DFT results

Formula & Space group & Case & Method & Remark & Base-10 logarithm of the defect diffusivity in cm²/s at 300 °C \\
\hline
cubic elemental rhodium & Fm-3m, cubic & rhodium divacancy & PBEsol + transition-state theory with r2SCAN vibrations & the same calculation in r2SCAN missed its lab check on diffusion in compounds, but not in pure metals & -11.7 \\